According to DD-PBE0, N on O's site in amorphous In-Ga oxide (In:Ga = 1:5) (at an O site originally bonded to Ga at 1.87 Å, Ga at 1.91 Å, Ga at 1.92 Å) (remark: a learned potential made the glass; not checked against measurements, and a related check on crystals missed; one site in one model) has an energy change on filling the oxygen vacancy from ½N2 (charge 0 before and -1 after, Fermi level at the conduction band edge, negative if favourable) of -0.80 eV and an energy change on filling the oxygen vacancy from ½N2 (charge +2 before and -1 after, Fermi level at the conduction band edge, negative if favourable) of -1.43 eV.